4H-SiC(0001), with one H on each top Si atom, after adsorbing 1.0 HCl per nm², surface area of 0.98 nm² per cell by r²SCAN+rVV10 (remark: a rebuilt layer, which a real surface needn't reach; from a provisional projection; on the hexagonally stacked one of this polytype's two terraces) -> mean ICOHP in the starting surface of the silicon–carbon back bonds that remain intact, surface Si subsequently bonded to 1 added Cl -7.02 eV, bond-averaged ICOHP for intact back bonds from surface Si with 1 added Cl to neighboring C, after modification -7.27 eV
initially clean diamond(100)-(2×1) with symmetric dimers after adsorption of 7.9 F atoms per nm², surface area of 1.01 nm² per cell by r²SCAN+rVV10 (remark: from a provisional projection; r2SCAN+rVV10's magnetism here may be an artefact) -> mean ICOHP of the intact C–C back bonds before modification, for surface C bonded to 1 F of the added atoms -12.84 eV, ICOHP_avg,after of retained C–C back bonds for surface C coordinated by 1 added F -10.30 eV